First-principles data

Ru interstitial in a-CaMgSi2O6 (total cell charge 0, mean over cells of the lowest-energy site) was studied in r²SCAN (remark: a learned potential made the glass), where its atoms-in-molecules (AIM) charge on Ru equals 0.23 e and its spin moment of the whole cell (N↑ − N↓) equals 1 μB. A surface Ru atom (bonded to 9 Ru, and to 2 C and Ni of the adsorbate; 0.1 Å above the adsorbate-free surface's top heavy atom) beside intact adsorbed NiCp2 on pristine Ru(0001) (coverage 0.99 × 10¹⁴ cm⁻²) was studied in r²SCAN on r²SCAN+rVV10 geometries (remark: partly dissociated, with a bond stretched by over 18%), where its ground-state Bader charge of Ru equals 0.07 e and its Bader atomic charge q(Ru) in the core-hole final state, hole charge counted equals -0.22 e. A surface Ru atom (bonded to H, 6 Al and 4 Ru; level with the adsorbate-free surface's top heavy atom) beside intact adsorbed dicobalt hexacarbonyl tert-butylacetylene on bare (110) face of RuAl (coverage 1.00 × 10¹⁴ cm⁻²) was studied in r²SCAN on r²SCAN+rVV10 geometries (remark: partly dissociated, with a bond stretched by over 18%; at best metastable, as a reacted form is lower), where its ground-state Bader charge of Ru equals -1.76 e and its Bader atomic charge q(Ru) in the core-hole final state, hole charge counted equals -1.59 e.